Simulation summary

HgZn3Te4 in P-43m | r2SCAN+rVV10 | density 6.35 g cm⁻³ | energy above the convex hull of competing phases 10 meV per atom | atomisation energy per atom 2.41 eV per atom
tetragonal LiIn2AsTe2 in I-4m2, #119, spin-restricted | r²SCAN | density 4.98 g cm⁻³ | atomisation energy per atom 2.94 eV per atom